{"formula": "α-ThSi2-type LaSi2", "sg": "I41/amd", "xc": "PET-MAD-S 1.6 (machine-learned potential)", "V/N [Å3/atom]": 21.5}
{"formula": "La3Zn3Si2Ge", "sg": "R32, no. 155", "xc": "PET-OMAD-S (machine-learned potential)", "polycrystalline shear modulus in the Voigt-Reuss-Hill approximation [GPa]": 47.30, "isotropic Young's modulus in the Voigt–Reuss–Hill (VRH) scheme [GPa]": 117.3, "maximum zone-centre vibrational frequency of the computational cell [cm^-1]": 330.4, "ΔE_mix vs. P-6m2 LaZnSi and P-6m2 LaZnGe [meV per atom]": -1.849, "Voigt-Reuss-Hill Poisson ratio ν_VRH": 0.240, "longitudinal sound velocity v_l (polycrystalline) [km s⁻¹]": 4.703}